DFT results

CAM-B3LYP predicts that C2H6Hg (No. 14) has a computed smallest direct gap of 8.204 eV.

CHGNet 0.3.0 (machine-learned potential) gives zinc gallium sulfide (No. 227) an average volume per atom of 19.0 Å³ per atom.

rVV10 gives C24H14N2O2Se2 (No. 14) an average volume per atom of 10.2 Å³ per atom.

DFT (PBEsol) predicts that KScBi2O6 (R3) has a lowest zone-center optical phonon frequency (negative if imaginary) of 111.8 cm^-1.

SevenNet-0 (machine-learned potential) gives Ag6 O6 Se1 (No. 148) (remark: doubtful: it relaxed to a cell whose proportions differ from the given one's by over 8%) an average volume per atom of 14.7 Å³ per atom.

PET-OMat-S (machine-learned potential) predicts that Nb3Sb (Pm-3n) (+2% uniaxial strain along [001]) has a strain energy of 3.397 meV atom⁻¹ and a stress along the uniaxial loading direction (positive for tension) of 2.949 GPa.

r2SCAN meta-GGA gives B2 MnPd (-1.2% isotropic strain within the (001) plane) (remark: not the ground state; doubtful) a strain energy of -5.616 meV atom⁻¹.

r2SCAN-L predicts that Li2 Nb1 Se4 V1 (No. 187) has an average volume per atom of 17.6 Å³ per atom.